Computed values

gas-phase reaction InMe2Cl → InMeCl + Me by CCSD(T)//PBE0-D3(BJ) (remark: not checked against measurements) -> bond dissociation enthalpy at 298 K 260.7 kJ/mol